Computed values

At the r2SCAN+rVV10 level, the (001) face of Bi₂Ga₃InNa₄Sb₁₄ (Pm) shows a surface energy of 0.5 J/m2.
According to r2SCAN, the (101) face of YB₂C₂ (P4/mbm) has a surface energy of 1.9 J/m2.
According to r2SCAN, the (110) face of pyrochlore Ta₂Hg₂O₇ (remark: may be polar) has a surface energy of 1.3 J/m2.
At the r2SCAN level, the (0001) surface of Sc3InO6 (R3) shows a surface energy of 1.5 J/m2.
According to PBEsol, the (20-23) surface of Mo2SiAs (P-6m2) has a surface energy of 2.4 J/m2.
According to r2SCAN, the (102) face of ScSbO₄ (Pnc2) has a surface energy of 1.4 J/m2.
According to r2SCAN, the (111) face of Mg₃GeN (Pm-3m) has a surface energy of 1.1 J/m2.
According to r2SCAN+rVV10, the (211) face of chalcopyrite AgTlTe₂ has a surface energy of 0.4 J/m2.
At the r2SCAN+rVV10 level, the (112) face of In₂ZnGeN₄ (I-4) (remark: may be polar) shows a surface energy of 2.1 J/m2.
According to r2SCAN, the (100) surface of Li2InAl (Pmma) has a surface energy of 0.7 J/m2.
According to r2SCAN+rVV10, the (02-21) face of Te₇S (P3₂21) has a surface energy of 0.2 J/m2.
According to r2SCAN, the (010) face of SnTiCd₂O₆ (P2₁/c) has a surface energy of 1.2 J/m2.
At the r2SCAN level, the (0001) face of Re₄TiN₃ (P6₃/mmc) shows a surface energy of 1.3 J/m2.
At the r2SCAN level, the (11-24) face of Au₄BaK (P6/mmm) shows a surface energy of 0.5 J/m2.
At the r2SCAN level, the (133) surface of BaGa2Si4 (Fddd) shows a surface energy of 0.8 J/m2.
According to r2SCAN, the (010) surface of SnGeO4 (P2/c) has a surface energy of 1.4 J/m2.
At the r2SCAN level, the (110) face of NiLaSi (I4₁md) (NM calculation) shows a surface energy of 1.2 J/m2.
According to r2SCAN+rVV10, the (11-20) face of LaSb₃Te₆ (R3m) has a surface energy of 0.5 J/m2.
At the r2SCAN+rVV10 level, the (001) face of PdRb₆Ge₄Cl₂₄ (Cm) (alt. termination) shows a surface energy of 0.1 J/m2.
At the r2SCAN level, the (110) face of NbBaO₃ (P23) (remark: perhaps lowered by a distortion) shows a surface energy of 0.8 J/m2.
At the r2SCAN level, the (411) face of InRu₄Sc₃ (Im-3m) shows a surface energy of 1.8 J/m2.
At the r2SCAN level, the (111) face of VAg₃Se₄ (P-43m) (remark: may be polar) shows a surface energy of 0.4 J/m2.
At the r2SCAN level, the (001) surface of SiB8O8F12 (P1) (another cut) shows a surface energy of 0.0 J/m2.
According to r2SCAN+rVV10, the (01-14) surface of NaLa2BiTeSe (P-3m1) has a surface energy of 0.5 J/m2.